DFT results

vaterite-type BO₃Y (C2/c)
functional: hybrid DFT (HSE06)
calculated band gap: 7.19 eV

RbInSn2Se6 (Cmcm)
functional: hybrid DFT (HSE06)
calculated band gap: 1.61 eV

Mn₂Se₃ (Immm)
functional: DFT (r2SCAN)
calculated band gap: 0.00 eV

CoReO4 (Cmmm)
functional: r2SCAN+U+rVV10
calculated band gap: 0.31 eV